compound  symmetry  case  method  remark  result
BiNaO₂  R3̄m  -  LDA  without LO-TO splitting  highest zone-center phonon 416 cm-1
MgLiSn  F-43m  -  GGA-PBEsol  -  density of states within about 0.2 eV of the Fermi level 0.432 states/eV per atom; mean Fermi velocity 8.573 10⁵ m/s
AgHgH3  Pm-3m  -  PET-MAD-S 1.6 (machine-learned potential)  -  volume 11.6 Å³/atom
Ru₂TaTi  Fm3̄m  lattice parameters set to TiTaMo₂ values  r²SCAN  -  mean Fermi velocity 3.173 10⁵ m/s
CdTe₂Zn  Pmm2  +1% biaxial strain parallel to (001)  GGA-PBE  -  longest distance from Te to its first shell of neighbours 2.854 Å; strain normal to the (001) plane -1.184 %
WB4  Immm  -  MACE-MPA-0 (machine-learned potential)  -  elastic Debye temperature 753.9 K
Ba₂LaO₆Ta  P4/mmm  -  GGA-PBE  -  density 6.739 g/cm³; mean distance to the nearest neighbour 2.287 Å; lattice constant a 4.388 Å; lattice constant c 8.835 Å; mean distance from the La site to its 6 nearest neighbours 2.296 Å
ZrO2  P42/nmc  +1.5% biaxial strain in the (001) plane  PET-MAD-S 1.6 (machine-learned potential)  -  energy relative to the unstrained cell 8.629 meV/atom; mean in-plane stress, positive in tension 7.985 GPa
AgAl  R3̄m  lattice parameters set to AlCu values  LDA  without LO-TO splitting  highest zone-center phonon 436 cm-1
InGaSSe  Pm  -  LDA  doubtful: it includes the strain energy of another functional's geometry  formation energy -0.59 eV/atom
Li4CaSe2I2  P4/mmm  -  GGA-PBEsol  -  static dielectric constant 11.3
Mn₂O₇Ta₂  Fd3̄m  -  GGA-PBE  not the ground state  largest spin moment on one atom 4.960 μB
Ca₃GdNiO₆  R3̄c  -  PBE+U  -  lattice constant a 9.363 Å; lattice constant c 11.19 Å
CoO₂Zn  Cm  -  MACE-MPA-0 (machine-learned potential)  -  bulk modulus 131 GPa
GaO₃Y  R3̄c  lattice parameters set to YAlO₃ values  GGA-PBE  -  electron effective mass 0.59 m_e
SiCN₂H₅BrCl₂  Pmm2  under 0.5 GPa pressure  rev-vdW-DF2  -  hole mass (harmonic mean over directions) 0.223 m_e